DFT results

PbF<sub>4</sub> [P4/nbm, no. 125]
functional: hybrid DFT (HSE06)
calculated direct gap E<sub>g</sub>^dir: 3.48 eV